r2SCAN+rVV10 and r2SCAN gives 2H-MoS2 [P6_3/mmc, #194] a Frohlich constant for electrons of 0.009, a polaronic binding energy of a conduction electron of 0.43 meV, an effective mass of the electron polaron of 0.64 m_e, a hole Fröhlich coupling constant of 0.009, a polaron binding energy E_p (holes) of 0.47 meV and a h⁺ polaron eff. mass of 0.75 m_e.